{"compound": "monoclinic C2H4K2N8O2", "space_group": "P2_1/c", "method": "r2SCAN+rVV10", "specific heat c_v at 298 K [J g⁻¹ K⁻¹]": 0.907}
{"compound": "cubic TiVF6", "space_group": "Fm-3m", "method": "r2SCAN+U", "shortest Ti–F bond length [Å]": 1.89, "shortest V–F bond length [Å]": 2.03}